Bi2GeO5 (Cmc21, #36) by r2SCAN+D4 → magnetic moment 0.0 μ_B/atom
HoBiS3 (holmium bismuth sulfide) (R3c, #161) by r2SCAN+rVV10 (remark: 4f moments left out) → magnetic moment 0.0 μ_B/atom
KTc3As2 (potassium technetium arsenide) (C2/m, #12) by DFT-r2SCAN → magnetic moment 0.0 μ_B/atom
afwillite (Ca3Si2O6(OH)2·2H2O) by DFT-r2SCAN → magnetic moment 0.0 μ_B/atom
Sc2Zr3Ge4 (P21/c) by DFT-r2SCAN → magnetic moment 0.0 μ_B/atom
CLu5Si3 (P63/mcm, #193) by DFT-r2SCAN → magnetic moment 0.0 μ_B/atom
La2Ru12P7 (P-6) by DFT-r2SCAN → magnetic moment 0.0 μ_B/atom
Ca2MoO4 (Pbca) by r2SCAN+U+rVV10 → magnetic moment 0.0 μ_B/atom
GeLa2Se (P4/mmm, #123) by r2SCAN+rVV10 → magnetic moment 0.0 μ_B/atom
TiV3Al2C2 (titanium vanadium aluminum carbide) (P3m1, #156) by DFT-r2SCAN → magnetic moment 0.0 μ_B/atom
HfTa3C2 (P-3m1) by DFT (LDA) → magnetic moment 0.0 μ_B/atom
Ni-Cu compound Ni3Cu7 (R-3m, #166) by r2SCAN+rVV10 (remark: the magnetic order is undecided) → magnetic moment 0.0 μ_B/atom